Simulation summary

ordered MgTe0.75S0.25 (space group P-43m, cubic); r2SCAN; mean lattice thermal conductivity at 300 K: 10.51 W/(m K); mean lattice thermal conductivity at 300 K with a single isotope of each element: 11.20 W/(m K)
ordered AlP0.25Sb0.75 (space group P-4m2, tetragonal); PET-OMat-S+D3(BJ) (machine-learned potential); mean lattice thermal conductivity at 300 K: 20.90 W/(m K); lattice thermal conductivity across the c axis at 300 K: 22.94 W/(m K); lattice thermal conductivity along the c axis at 300 K: 16.81 W/(m K); mean lattice thermal conductivity at 300 K with a single isotope of each element: 21.16 W/(m K)
AsB2P (space group P-4m2, tetragonal); r2SCAN; mean lattice thermal conductivity at 300 K: 400.1 W/(m K); lattice thermal conductivity across the c axis at 300 K: 431.0 W/(m K); lattice thermal conductivity along the c axis at 300 K: 338.2 W/(m K); mean lattice thermal conductivity at 300 K with a single isotope of each element: 427.0 W/(m K)
CdKLiTe2 (space group I-4m2, tetragonal); r2SCAN; mean lattice thermal conductivity at 300 K: 0.720 W/(m K); lattice thermal conductivity across the c axis at 300 K: 0.856 W/(m K); lattice thermal conductivity along the c axis at 300 K: 0.447 W/(m K); mean lattice thermal conductivity at 300 K with a single isotope of each element: 0.729 W/(m K)